First-principles data

Crystal  Symmetry  Case  Functional  Remark  Result
surface reaction SiH₂CH₃(a) → CH₃(a) + SiH₂(a) on (Sc,Si)-terminated ScSi(010) in the c < a < b axis convention  -  -  optB88-vdW//rev-vdW-DF2  the same calculation in rev-vdW-DF2 missed its lab check; the program warned about an electronic state  activation energy from the adsorbed reactant 0.76 eV
3C-carborundum  F4̄3m  Pd incorporated on the C sublattice  DD-RSH-CAM  less sure for a partly filled d or f shell  ε(2+/+) − Ev 1.83 eV; Ec − ε(2+/+) 0.61 eV; ε(+/0) − Ev 2.14 eV; Ec − ε(+/0) 0.31 eV
the second intermediate in the aqueous cleavage of the Si-O bond of SiF3-OSi(OH)3 (a cluster model of SiO2) by NH2O⁻  -  3 further explicit waters, etchant at 1 mol/L, associative path; at this point: adduct  B3LYP-D4/C-PCM  -  distance between the central Si and the leaving O 1.762 angstrom
CO2 adsorbed on Mo(111)  -  -  RPBE//rev-vdW-DF2  the same calculation in rev-vdW-DF2 missed its lab check  Ead (negative = bound) -1.29 eV; ΔEf (vs. H₂O(g), CH₄(g), H₂(g)) 0.73 eV
perovskite cell of 4 SrTiO₃ units with 1 of its strontium atoms replaced by barium  -  (110) film clamped to the lattice of SrRuO3, space group Pm, pseudocubic axes a ≤ b  r2SCAN+rVV10  not checked against measurements; functionals give different space groups; for one orientation of the dopants; the cell is polar, so this may be a frozen ferroelectric's response; omits the quantum motion that keeps real SrTiO3 non-polar; includes local shifts around the defects  ionic polarization calculated from formal charges 13.4 μC/cm²
bare (1̄11) surface of monoclinic HfO₂  -  surface O atom (bonded to 2 Hf, and to Hf of the adsorbate; level with the adsorbate-free surface's top heavy atom) beside the adsorbed product of the step Hf(NMe2)4 → Hf(NMe2)3* + NMe2*, coverage 0.76 per nm²  r2SCAN+rVV10  the product may have lower forms  shortest O-Hf bond distance 2.06 angstrom; O-Hf bond length (max) 2.20 angstrom; surface–adsorbate O–Hf bond length 1.97 angstrom
epitaxial W strained to the in-plane lattice of V(100)  -  -  PBEsol  the same calculation in r2SCAN+rVV10 missed its lab check on wetting  differential formation energy per atom of monolayer 1, unstrained bulk metal reference (wetting if negative) 0.64 eV; ΔE per atom for adding monolayer 2 from unstrained bulk metal 0.31 eV; ΔE per atom for adding monolayer 3 from unstrained bulk metal 0.27 eV; Δγ = (EML/sub − E_sub − N E_bulk)/A 1.17 J/m2; monolayer binding energy per adatom, relative to atoms in vacuum, for the first ML (> 0 if bound) 8.51 eV; subsurface burial energy of the first monolayer, per atom (negative if burial is favored) -0.47 eV
CH₃F/NiSi(111) with mixed Ni/Si termination  -  -  detailed balance with unit sticking on optB88-vdW//rev-vdW-DF2  the same calculation in rev-vdW-DF2 missed its lab check on binding energies  lg(k_des/s⁻¹) at T = 200 °C 11.5; lg(k_des/s⁻¹) at T = 300 °C 11.8; lg(k_des/s⁻¹) at T = 400 °C 12.0
nickel monoaluminide  Pm3̄m  bound C–vacancy pair, with the vacancy on the Al site,, C next to 5 Ni and 1 Al, host Ni displaced off the lattice sites  r²SCAN  -  net Bader charge of carbon -1.18 e; volume of the C atom's Bader basin 9.0 Å³
CH₃OH on W(110)  -  -  rev-vdW-DF2  this method missed its lab check  Ead (negative = bound) -0.90 eV; ΔEf (vs. CH₄(g), H₂O(g), H₂(g)) 0.27 eV
bilayer of a-Al₂O₃ on top of a-SiO₂  -  O atom (bonded to 1 Si at 1.59 Å and 1 Al at 1.78 Å with an angle of 132°; 2.7 Å from the defect's centre; 1.3 Å into the amorphous SiO2 from the interface) at an O vacancy (charge 0; 1.2 Å into the amorphous Al2O3 from the interface) in a stack  HSE06 ΔSCF  atoms' shifts narrowly missed their lab check; one small model of the interface; includes this model's interface dipole  O 1s chemical shift from the average binding energy in the bulk-like region of the amorphous Al₂O₃ in the absence of the defect -1.14 eV
gas-phase reaction SiBr3N(CH3)2 → CH3NCH2 + SiHBr3  -  -  PBE0-D3(BJ)  the same calculation in ωB97M-V missed its lab check on main-group barriers  single-step activation enthalpy at 298 K 298.0 kJ mol⁻¹; one-step entropy of activation (298 K, 1 bar) -2 J/(mol K)